Compound & Symmetry & Theory & Direct absorption edge (α = 1 μm⁻¹) [eV] & Calculated energy difference ΔE (absorption onset minus band gap) [eV] & Direct absorption edge (α = 10 μm⁻¹) [eV] & Absorption coefficient at 589 nm from direct transitions [per μm] & Ideal solar cell efficiency η (thickness L = 0.5 μm, direct absorption) [%] \\
\hline
Cl6 Rh1 Sc1 & C2 & r2SCAN+rVV10 shifted to the HSE06 gap & 3.57 & 0.16 & 3.70 & 0.00 & 1.0 \\
Cr1 Mg2 O8 Ta2 & P-1 & r2SCAN+U shifted to the HSE06 gap & 2.85 & 0.04 & 3.52 & 0.00 & 4.7 \\
C8H6N2O5W & P-1 & r2SCAN+rVV10 shifted to the HSE06 gap & 3.62 & 0.01 & 3.65 & 0.00 & 0.8 \\
F8 Na3 Ti1 & Cmcm & r2SCAN shifted to the HSE06 gap & 4.39 & 0.00 & 5.22 & 0.00 & 0.0 \\
Cu1 F6 Sr2 & Pba2 & r2SCAN shifted to the HSE06 gap & 4.58 & 0.02 & 7.91 & 0.00 & 0.0 \\
Np1 O8 Rb3 Y3 & R-3m & r2SCAN shifted to the HSE06 gap & 3.59 & 0.35 & 6.22 & 0.00 & 1.3 \\
I1 Ni1 O6 Sc1 & P-31c & r2SCAN shifted to the HSE06 gap & 4.42 & 0.59 & 4.79 & 0.00 & 0.0 \\
C$_{17}$H$_{12}$Cl$_2$FeO & P-1 & r2SCAN+rVV10 shifted to the HSE06 gap & 3.31 & 0.02 & 3.41 & 0.00 & 1.6 \\
BaAgF4 & C2/c & r2SCAN shifted to the HSE06 gap & 3.72 & 0.89 & 3.80 & 0.00 & 0.3 \\
Al1 Fr1 Se2 & C2/c & r2SCAN+rVV10 shifted to the HSE06 gap & 4.20 & 0.59 & 4.61 & 0.00 & 0.0 \\
Cd1 Ga2 S2 Se2 & C2 & r2SCAN+rVV10 shifted to the HSE06 gap & 2.89 & 0.10 & 3.83 & 0.00 & 6.1 \\
C$_{13}$H$_{14}$ClN$_3$O$_2$ & P2$_1$ & r2SCAN+rVV10 shifted to the HSE06 gap & 4.48 & 0.06 & 4.69 & 0.00 & 0.0 \\
AgGe2O2(AsO4) & C2/c & r2SCAN shifted to the HSE06 gap & 4.20 & 0.34 & 4.71 & 0.00 & 0.0 \\
potassium tetrachlorocobaltate & P2$_1$/c & r2SCAN+U+rVV10 shifted to the HSE06 gap & 4.77 & 0.02 & 4.96 & 0.00 & 0.0 \\
Cs4 O4 Zr1 & P2$_1$/c & r2SCAN+rVV10 shifted to the HSE06 gap & 4.93 & 0.60 & 5.51 & 0.00 & 0.0 \\
RbLaS2 & R-3m & r2SCAN+rVV10 shifted to the HSE06 gap & 3.74 & 0.27 & 3.85 & 0.00 & 0.4 \\